First-principles data

aqueous [Cu(C2H3O2)(OH)(H2O)3] (square pyramidal, doublet, ligand bound by 1 carboxyl O; ligand, in any protonation state: acetate) was studied in ωB97M-V/SMD//B3LYP-D4 with no outer waters, where its energy of the highest occupied molecular orbital equals -9.985 eV, its LUMO level (possibly a diffuse orbital) equals -0.182 eV, its implicit solvation energy equals -120.5 kJ mol⁻¹ and its molecular dipole moment equals 5.92 D.